Simulation summary

Au9Ga2Bi (P6/mmm), Cd substituting for Ga, 1 in 6
functional: rev-vdW-DF2
remark: doubtful: it includes the strain energy of another functional's geometry
energy of substitution: 0.5 eV

In3 Pd1 Pt12 (P4/mmm), Mg replacing In (Mg_In) (site 1 of 2), 1-in-6 replacement
functional: PET-OMAD-S (machine-learned potential)
energy of substitution: -0.7 eV

C6 Hf1 Nb3 Ta2 (P3m1), P replacing C (P_C) (site 5 of 6), 1-in-24 replacement
functional: BEEF-vdW
remark: doubtful: it includes the strain energy of another functional's geometry
energy of substitution: 1.3 eV

Mg1 Mn5 O8 (I-4m2), Mo replacing Mn (Mo_Mn) (site 1 of 2), 1-in-10 replacement
functional: DFT (r2SCAN)
remark: not the ground state
energy of substitution: 2.0 eV

Ca2RuAg3O6 (C2/m), Cd substituting for Ag (3-fold site), 1 in 9
functional: MACE-MPA-0 (machine-learned potential)
remark: not the ground state
energy of substitution: -0.7 eV

Ge3 Hf4 Mo1 (C2/c), Zn replacing Ge (Zn_Ge) (next to 2 Ge and 8 Hf), 1-in-12 replacement
functional: MACE-MPA-0 (machine-learned potential)
energy of substitution: 1.0 eV

Cu3Au-type TiPt3, Si replacing Pt (Si_Pt), 1-in-24 replacement
functional: r2SCAN+SOC
energy of substitution: 1.7 eV

Nb2MoO8 (P1), Sn substituting for Nb (site 2 of 2), 1 in 6
functional: DFT (r2SCAN)
remark: doubtful
energy of substitution: 6.1 eV

4Hb-TaSe2, Br replacing Se (Br_Se) (site 2 of 2), 1-in-32 replacement
functional: MACE-MPA-0 (machine-learned potential)
remark: doubtful: it includes the strain energy of another functional's geometry
energy of substitution: 0.0 eV

Ag3 Bi1 Te4 (C2/m), Sb replacing Te (Sb_Te) (next to 4 Ag and 2 Bi), 1-in-12 replacement
functional: r2SCAN+SOC
remark: doubtful: it includes the strain energy of another functional's geometry
energy of substitution: 0.5 eV

Ti5Si3 (P63/mcm), Bi substituting for Ti (8-fold site), 1 in 30
functional: r2SCAN+SOC
remark: doubtful: it includes the strain energy of another functional's geometry
energy of substitution: 5.0 eV

NbNiAl2 (P4/mmm), Cd substituting for Al, 1 in 16
functional: DFT (r2SCAN)
energy of substitution: 1.5 eV